We ran TPSS on the neutral V(Zr) defect in hexagonal ordered Hf0.5Zr0.5 [P-6m2] ((0001)-oriented, in-plane biaxial strain of +3%, supercell size 36 atoms) and found that its mean density of states in a window of roughly ±0.4 eV centred on EF is 0.976 states/eV per atom.
We ran HSE06 hybrid DFT on a neutral Cu vacancy (site 4 of 4) in ScCu8Sn3 [P3m1] (36-atom cell) and found that its mean density of states in a window of roughly ±0.4 eV centred on EF is 0.290 states/eV per atom.
When the neutral V(Te) defect (site 2 of 2) in rhombohedral CrMn2Te6Ti [R3] (30-atom supercell) is calculated with DFT-LDA, the mean density of states in a window of roughly ±0.4 eV centred on EF is 0.574 states/eV per atom, the spin polarization near the Fermi level is 21.78 %, the total magnetization of the cell is 9.066 μB and the maximum local spin moment is 4.319 μB.
We ran PBEsol+SOC on the Mn(Ti) defect in B2 RuTi (12.5% Mn doping) and found that its mean density of states in a window of roughly ±0.4 eV centred on EF is 0.475 states/eV per atom, its total magnetization of the cell is 3.725 μB, its maximum local spin moment is 3.312 μB and its highest atom-resolved orbital moment mL in absolute value is 0.054 μB.
When a neutral H interstitial in HfCuGaAl [Pmmm] (32-atom cell) is calculated with HSE06 hybrid DFT, the mean density of states in a window of roughly ±0.4 eV centred on EF is 0.241 states/eV per atom.
We ran r2SCAN meta-GGA on the F(C) defect in CGaTi2 MAX phase (substitution level 1/8) and found that its mean density of states in a window of roughly ±0.4 eV centred on EF is 0.403 states/eV per atom.
When the neutral Pd(i) defect in triclinic Bi2Pd5 [P-1] (28-atom supercell) is calculated with r2SCAN meta-GGA, the mean density of states in a window of roughly ±0.4 eV centred on EF is 0.479 states/eV per atom.
We ran HISS+SOC on the H(O) defect (4-fold site) in orthorhombic O2Pb [Pnma] (substitution level 1/16) and found that its mean density of states in a window of roughly ±0.4 eV centred on EF is 0.058 states/eV per atom.
When Mo3RuCo2Si3 [P3m1] is calculated with r2SCAN+rVV10, the mean density of states in a window of roughly ±0.4 eV centred on EF is 0.521 states/eV per atom.
When hexagonal BiP2Sc3 [P63/mmc] is calculated with HISS, the mean density of states in a window of roughly ±0.4 eV centred on EF is 0.243 states/eV per atom.
We ran r2SCAN+SOC on the Ge(Nb) defect in A15 Nb3Pt (substitution level 1/24) and found that its mean density of states in a window of roughly ±0.4 eV centred on EF is 0.907 states/eV per atom.
We ran DFT (PBEsol) on the neutral V(Si) defect in hexagonal Cu4Hf3Si2 [P-62m] (27-atom supercell) and found that its mean density of states in a window of roughly ±0.4 eV centred on EF is 0.475 states/eV per atom.
We ran r2SCAN meta-GGA on triclinic Ir7SbSi10 [P1] (dopants on mutually distant sites) (remark: doubtful: the cells may differ in a second way, such as a distortion that only some of them made, so their differences needn't come from the stated change) and found that its mean density of states in a window of roughly ±0.4 eV centred on EF is 0.220 states/eV per atom.
When monoclinic Co2GaY2 [C2/m] is calculated with DFT (PBEsol), the mean density of states in a window of roughly ±0.4 eV centred on EF is 1.036 states/eV per atom, the spin polarization near the Fermi level is -7.21 % and the maximum local spin moment is 0.258 μB.
We ran r2SCAN meta-GGA on orthorhombic Al4Co2TaTi [Pmm2] and found that its mean density of states in a window of roughly ±0.4 eV centred on EF is 0.458 states/eV per atom.
We ran DFT (PBEsol) on tetragonal Ba2Ga3InMg4 [P-4m2] and found that its mean density of states in a window of roughly ±0.4 eV centred on EF is 0.647 states/eV per atom.